Compound	Method	Remark	Activation barrier from the adsorbed reactant [eV]
*CHOH → *HCO + *H on CoSi2(111) (Si-terminated)	optB88-vdW//rev-vdW-DF2	the same calculation in rev-vdW-DF2 missed its lab check	0.65